Computed values

## ordered Sn0.25Si0.25Ge0.5 (P3m1, #156)
GGA-PBEsol results
heat of formation: 0.1 eV atom⁻¹

## TaNb4P5 (P-6m2)
DFT-LDA results
remark: doubtful: it includes the strain energy of another functional's geometry
heat of formation: -1.1 eV atom⁻¹

## NbW2MoSe8 (P3m1, #156)
r²SCAN results
remark: doubtful: it includes the strain energy of another functional's geometry
heat of formation: -0.7 eV atom⁻¹

## A15 V3Pd
GGA-PBE results
heat of formation: -0.1 eV atom⁻¹

## CaMn2Se4 (Fd-3m)
MACE-MPA-0 (machine-learned potential) results
heat of formation: -0.8 eV atom⁻¹

## MgLu2S4 thiospinel
PW91 results
remark: doubtful: it includes the strain energy of another functional's geometry
heat of formation: -2.0 eV atom⁻¹

## HfGe2TiO8 (C2/m)
SevenNet-l3i5 (machine-learned potential) results
heat of formation: -2.4 eV atom⁻¹

## GeBiInSe4 (I-4m2, #119)
PET-OMAD-S (machine-learned potential) results
heat of formation: -0.3 eV atom⁻¹

## In2Ga5As7 (R3m)
DFT-LDA results
heat of formation: -0.3 eV atom⁻¹

## ordered Hf0.5Ti0.5N (P-6m2, #187)
PET-MAD-S 1.6 (machine-learned potential) results
heat of formation: -1.9 eV atom⁻¹

## Mn3Pd (Pm-3m)
SevenNet-l3i5 (machine-learned potential) results
remark: not the ground state
heat of formation: 0.1 eV atom⁻¹

## NiCu5 (C2/m, #12)
r²SCAN results
remark: doubtful: it includes the strain energy of another functional's geometry
heat of formation: 0.0 eV atom⁻¹

## ordered W0.25Mo0.75S0.75Se1.25 (Pm, #6)
PBE+D3(BJ) results
heat of formation: -0.8 eV atom⁻¹

## ordered Sn0.5Si0.5O2 (F-43m, #216)
GGA-PBEsol results
heat of formation: -2.0 eV atom⁻¹

## Mg2SnZn2O5 (R3m)
PW91 results
heat of formation: -1.8 eV atom⁻¹

## ordered In0.5Ga0.5Te (P4/mmm, #123)
r²SCAN+D3(BJ) results
heat of formation: -0.3 eV atom⁻¹

## Hf2ZrWN4 (Cmmm)
GGA-PBE results
remark: doubtful: it includes the strain energy of another functional's geometry
heat of formation: -1.3 eV atom⁻¹

## AgCuAuSn (F-43m)
DFT-LDA results
heat of formation: 0.0 eV atom⁻¹

## Sb2STe2 (Cm)
revTPSS results
remark: doubtful: it includes the strain energy of another functional's geometry
heat of formation: -0.1 eV atom⁻¹

## SnGe4Pb (P3m1)
r²SCAN results
heat of formation: 0.1 eV atom⁻¹

## ordered Mg0.625Zn0.375S (R3m, #160)
GGA-PBE results
heat of formation: -1.0 eV atom⁻¹

## Zr6Ni16SiAs6 (Fm-3m, #225)
GGA-PBE results
heat of formation: -0.6 eV atom⁻¹

## MoSb2 (Pnnm, #58)
DFT-LDA results
heat of formation: 0.2 eV atom⁻¹

## ordered Sc0.25In0.5Al0.25N (Fmmm, #69)
r²SCAN+D3(BJ)-ATM results
heat of formation: -0.8 eV atom⁻¹

## Pb2ZrSnO6 (R3m)
SCAN results
remark: doubtful: it includes the strain energy of another functional's geometry
heat of formation: -2.2 eV atom⁻¹

## Mo6C5 (C2/m, #12)
DFT-LDA results
remark: doubtful: it includes the strain energy of another functional's geometry
heat of formation: 0.0 eV atom⁻¹

## Co4B3 (C2/c)
PET-OMat-S (machine-learned potential) results
heat of formation: -0.3 eV atom⁻¹

## ordered BTa0.5Nb0.5O4 (I-4m2, #119)
DFT-LDA results
heat of formation: -3.1 eV atom⁻¹

## PbSn9 (C2, #5)
r²SCAN results
remark: doubtful: it includes the strain energy of another functional's geometry
heat of formation: 0.1 eV atom⁻¹

## HfNbSi2 (Pmmn, #59)
GGA-PBE results
heat of formation: -0.4 eV atom⁻¹

## AlW3 (Fm-3m, #225)
r²SCAN results
remark: doubtful: it includes the strain energy of another functional's geometry
heat of formation: 0.1 eV atom⁻¹

## In2GaP2As (Imm2)
DFT-LDA results
heat of formation: -0.3 eV atom⁻¹